DFT results

| Crystal | Symmetry | System | Method | Remark | Result |
|---|---|---|---|---|---|
| ZrO2 | P42/nmc | interstitial Ar | DD-RSH-CAM | this charge state isn't settled | dNN(Ar–O) at q = -2 2.45 Å |
| monoclinic gallia | - | Arᵢ center | r2SCAN | - | dNN(Ar–O) at q = 0 2.31 Å |
| α-niobium(IV) oxide | - | Arᵢ center | HSE06 | this charge state isn't settled | dNN(Ar–O) at q = +2 2.34 Å; dNN(Ar–O) at q = -2 2.36 Å |
| MgO | Fm-3m | interstitial Ar | r2SCAN | - | dNN(Ar–O) at q = 0 2.14 Å |
| cubic yttrium(III) oxide | Ia3̄, no. 206 | Arᵢ center | DD-RSH-CAM | this charge state isn't settled | dNN(Ar–O) at q = 0 2.57 Å; dNN(Ar–O) at q = -1 2.53 Å; dNN(Ar–O) at q = -2 2.52 Å |